DFT results

* RhSi (Pnma, #62), germanium diffusing by the vacancy mechanism, at a Si lattice site with a paired Si vacancy, cell axes ordered b < a < c: optB86b-vdW on r2SCAN geometries (remark: not checked against measurements; activation energies built on it missed their lab check) migration energy along [010] 1.03 eV, upper bound on the migration barrier for three-dimensional diffusion 2.02 eV, energy of the highest solute–vacancy exchange transition state above the lowest-energy solute–vacancy pair 1.03 eV
* clean (111) surface of copper, C atom (in a molecule with no bond to the surface; bonded to 2 H, C and Si) of intact adsorbed Si(nPr)Cl3, surface concentration Γ = 1.14 nm⁻²: r2SCAN ΔSCF on r2SCAN+rVV10 geometries (remark: not checked against measurements; at best metastable, as a reacted form is lower) core-level C 1s binding-energy shift (relative to C bonded to 2 H, C and Si in gaseous Si(nPr)Cl3, after adding the adsorbate-free surface's work function) -1.18 eV, initial-state part of the C 1s shift (relative to C bonded to 2 H, C and Si in gaseous Si(nPr)Cl3, after adding the adsorbate-free surface's work function) 0.57 eV, final-state (screening) part of the C 1s shift (relative to C bonded to 2 H, C and Si in gaseous Si(nPr)Cl3, after adding the adsorbate-free surface's work function) -1.75 eV
* ordered Mg₀.₅Zn₀.₅O (Pmc2₁, #26), fluorine interstitial, atomically ordered alloy: HSE (remark: a lower state may be missing; the guest may have taken a host atom's site; the host's gap may be too narrow; this method missed its lab check) (+/-) CTL above the VBM 1.65 eV, (+/-) CTL below the CBM 2.21 eV
* near-interfacial nitrogen vacancy in the Al₂O₃/GaN(0001) system, 6.1 Å into the GaN from interface 2, the N face, (000-1), of GaN against Al2O3, total charge +2, reaction: H in the N vacancy → the vacancy + H on a nearby anion: r²SCAN (remark: one path at one site in one model; the products have a lower arrangement; not checked against measurements) E_TS − E_FS 0.88 eV, E_FS − E_IS 1.41 eV
* a-InGaZnO₄ cooled at a rate of 3 × 10¹² K/s, O atom (neighbours Ga at 1.85 Å (which has 4 O), Zn at 1.90 Å (4 O), Zn at 2.07 Å (5 O)), melt-quench model no. 5, without defects, 1 eV smearing, energy calibration from the experimental ZnO peak position: r2SCAN with half a core hole (remark: such values missed their lab check; a learned potential made the glass) rising-edge energy at 0.25 Mb in the O K-edge absorption spectrum 532.26 eV, centre of gravity of the oxygen K-edge X-ray absorption spectrum over 528–548 eV 538.79 eV, photon energy of the 1st of 3 absorption maxima at the oxygen K edge 535.0 eV, O K-edge absorption peak energy (2nd of 3 peaks) 540.5 eV, O K-edge XAS peak energy E_peak (3rd of 3) 545.4 eV
* a-Si₂N₂O with coverages of 1.7 nm⁻² for NH₂, 3.4 nm⁻² for OH and 3.4 nm⁻² for NH, etch step (*NH)2(*O)SiF + HCl(g) → (*NH)(*O)SiClF + *NH2 (HCl breaking the Si-N back bond), on the Si atom starting with Si–F (1.59 Å), Si–O (1.64 Å) and Si–N (1.69, 1.71 Å) bonds, rupture of the 1.71 Å bond, 1.18 nm² per cell: HSE06-D3(BJ)//r2SCAN+rVV10 (remark: r2SCAN+rVV10 missed its lab check on barriers; a higher saddle may lie on the way; its edge-sharing tetrahedra may be unusually reactive; one patch of a glass that a learned potential made; one site of one small amorphous model; the saddle covers only a later part of the step; the surface is metastable, as it has a lower form) TS energy relative to isolated reactants 0.13 eV
* Ti₂AlN (P6₃/mmc, #194), gallium incorporated on the aluminum sublattice: r²SCAN (remark: not checked against measurements) dissolution energy of Ga with elemental bulk Ga and Al as reference states -0.10 eV
* Ta(110) with 7.3 F per nm² on its terrace, etch step *TaOF2 + *F → TaOF3(g) (the Ta is an adatom, and takes F from the terrace), 1.23 nm² cell: transition-state theory on rev-vdW-DF2//r2SCAN+rVV10 (remark: not checked against measurements; its electronic state is in doubt; the products lie above the transition state; the saddle may be that of another motion) log10 k for crossing the barrier at 25 °C (k in s⁻¹) 3.3, log10 k for crossing the barrier at 250 °C (k in s⁻¹) 7.4, log10 k for crossing the barrier at 600 °C (k in s⁻¹) 9.6
* non-crystalline In–Ga–Zn oxide with [In]:[Ga]:[Zn] = 3:2:1, O atom (bonded to 3 In and 1 Ga; 3.69 Å from the defect) at interstitial H (charge -1; as H on metal; nearest metals In at 1.8 Å, Ga at 2.0 Å, Zn at 2.0 Å, Ga at 2.8 Å and Ga at 3.1 Å): r²SCAN (remark: such values missed their lab check; a learned potential made the glass; usually not the lowest form at this charge) ¹⁷O C_Q -3.16 MHz, asymmetry parameter η of the electric field gradient tensor 0.73
* bare GaN(10-10), ordered monolayer of the phosphonic acid C4H11O3P (R-PO(OH)2 → RPO3H* + H*, R = butyl, H* on a surface anion), 2.43 molecules per nm², 2 per cell: r2SCAN+rVV10 on rev-vdW-DF2 geometries (remark: not checked against measurements; protons moved, so the layer isn't quite the equation's product) ΔE_rxn per molecule (vs uncoated surface + gas, negative if favourable) -5.78 eV
* Al3Nb (I4/mmm), interstitial N next to a vacancy of Al, vacancy on the 2b Al site, D022 structure: LAK + defect scattering theory (remark: not checked against measurements; only the initial slope, as a whole at.% may add far less; may not be converged with the cell's size) isotropic average of the dilute-limit defect resistivity per at.% 46.1 μΩ cm per at.%
* the reaction CH3CH2I* → CH3CHI* + H* on Ir(111) precovered with 2.9 CH2CHCH2 per nm², 1.03 nm² cell: optB88-vdW//rev-vdW-DF2 (remark: the same calculation in rev-vdW-DF2 missed its lab check on clean surfaces' barriers; the layer rearranges into a higher form than its reference, and a lower one may exist; any barrier to entering the layer is left out) transition-state energy relative to the gas-phase reactant 0.31 eV
* hafnon (HfSiO₄), vanadium incorporated on the hafnium sublattice, total spin moment of 2 μB in the -1 charge state and 3 μB in the -2 charge state: HISS (remark: such values missed their lab check) full width at half maximum of the emission band at 0 K for electron capture at charge -1 0.66 eV, luminescence band width at 0 K for capture of a hole by the defect with charge -2 0.56 eV
* MgO (Fm-3m), Ga on Mg's site next to Li on Mg's site, in its lowest form at each charge: r²SCAN (remark: not checked against measurements) lowest principal value of the force dipole tensor at defect charge q = 0 (positive when it dilates the crystal) -2.7 eV, median of the three elastic dipole tensor eigenvalues for the defect with charge 0 (positive when the crystal tends to expand) -1.9 eV, P_1 in the 0 charge state (elastic dipole principal values ordered P_1 ≥ P_2 ≥ P_3, positive for dilatation of the crystal) -1.8 eV
* Sr-doped wurtzite Zn₀.₆₇Mg₀.₃₃O with Sr on 16.7% of cation sites, zero pressure, one Zn₂₄Mg₁₆Sr₈O₄₈ SQS, single-domain state: r²SCAN (remark: not checked against measurements) e33 1.42 C m⁻², e31 -0.56 C m⁻², e15 -0.52 C m⁻², e31,eff of a substrate-clamped thin film -1.36 C m⁻²
* SiO₂ on strained Si₀.₇₅Ge₀.₂₅(001), lattice-matched in-plane to Si, Si dangling bond (backed by two Si and one Ge, a centre of the Pb family) with added Cl near the interface, 0.9 Å deep in Si₀.₇₅Ge₀.₂₅, measured from interface 1: r²SCAN (remark: one site in one model; the site was built around H, so may be tight; a lower structure may be missing; not checked against measurements) energy of reaction for passivation, with the atomic chemical potential fixed by Cl₂ molecules and E_F at the centre of the Si₀.₇₅Ge₀.₂₅ band gap (negative if energy is released) -2.67 eV, reaction energy of passivation by HCl with 1/2 H₂ released (negative if exothermic), E_F at mid-gap of Si₀.₇₅Ge₀.₂₅ -1.70 eV